DFT results

## WC (P-6m2), WC-type crystal, [0001] compressive loading, cell otherwise free to relax
r²SCAN results
W-C bond length (most elongated or least shortened bond) under a compressive strain of 0%: 2.199 Å
W-C bond length (most elongated or least shortened bond) under a compressive strain of 0.8%: 2.194 Å
W-C bond length (most elongated or least shortened bond) under a compressive strain of 2%: 2.186 Å
W-C bond length (most elongated or least shortened bond) under a compressive strain of 4%: 2.173 Å
W-C bond length (most elongated or least shortened bond) under a compressive strain of 6%: 2.162 Å
W-C bond length (most elongated or least shortened bond) under a compressive strain of 8%: 2.151 Å